Calculated properties

When SmDyNBrCl2 (space group C2/m) is calculated with r²SCAN+rVV10, the EFG V_zz (N) is 1.78 ×10²¹ V/m², the asymmetry parameter η of the N EFG tensor is 0.27, the abs(C_Q) for N is 0.879 MHz, the highest N NQR frequency is 0.718 MHz, the EFG V_zz (Br) is 3.30 ×10²¹ V/m² and the asymmetry parameter η of the Br EFG tensor is 0.95.
We ran r2SCAN on Ti2PdPtZn4 (space group P-4m2) and found that its EFG V_zz (Ti) is -0.88 ×10²¹ V/m², its asymmetry parameter η of the Ti EFG tensor is 0.77, its abs(C_Q) for Ti is 5.27 MHz, its highest Ti NQR frequency is 1.06 MHz and its EFG V_zz (Pd) is -0.01 ×10²¹ V/m².